First-principles data

Within r2SCAN, MgZnO2:In (space group Pmc2₁) with In substituting 6.25% of Mg, [In_Mg] = 1.3×10²¹ cm⁻³ (ordered alloy, periodic array of neutral dopants, at the undoped r2SCAN lattice, no spin-orbit coupling) (remark: not checked against measurements) is found to have a change in VBM energy due to doping, with the host atom cores as reference of -0.037 eV, a spectral weight PKm(k) of the valence band edge state of 97 %, an In character of the VBM of 0.2 %, a CBM shift upon doping, with host-core alignment of -0.296 eV, a remaining spectral weight at the bottom of the conduction band of 94 % and a projection of the CBM state onto In of 12 %. Within TASK on r2SCAN geometries, Si_Ge-doped rutile-type GeO2 (P42/mnm) at 4.17% Ge-site occupancy (1.5×10^21 cm^-3) (periodic array of neutral dopants, at the undoped r2SCAN lattice, no spin-orbit coupling) (remark: not checked against measurements) is found to have a change in VBM energy due to doping, with the host atom cores as reference of 0.029 eV, a spectral weight PKm(k) of the valence band edge state of 99 %, a Si character of the VBM of 0.0 %, a CBM shift upon doping, with host-core alignment of 0.032 eV, a remaining spectral weight at the bottom of the conduction band of 99 % and a projection of the CBM state onto Si of 1.0 %. Within r2SCAN, SnO2 (P42/mnm) at a substitutional P doping level of 5.7×10²⁰/cm³ (2.08% of Sn positions) (periodic array of neutral dopants, at the undoped r2SCAN lattice, no spin-orbit coupling) (remark: not checked against measurements) is found to have a change in VBM energy due to doping, with the host atom cores as reference of 0.048 eV, a spectral weight PKm(k) of the valence band edge state of 91 %, a P character of the VBM of 0.0 %, a CBM shift upon doping, with host-core alignment of -0.123 eV, a remaining spectral weight at the bottom of the conduction band of 98 % and a projection of the CBM state onto P of 1.5 %. Within LAK on r2SCAN geometries, In_Ga-doped α-Ga2O3 (R-3c) at 3.12% Ga-site occupancy (1.3×10^21 cm^-3) (periodic array of neutral dopants, at the undoped r2SCAN lattice, no spin-orbit coupling) (remark: not checked against measurements) is found to have a change in VBM energy due to doping, with the host atom cores as reference of -0.003 eV, a spectral weight PKm(k) of the valence band edge state of 98 %, an In character of the VBM of 1.9 %, a CBM shift upon doping, with host-core alignment of 0.009 eV, a remaining spectral weight at the bottom of the conduction band of 100 % and a projection of the CBM state onto In of 2.8 %.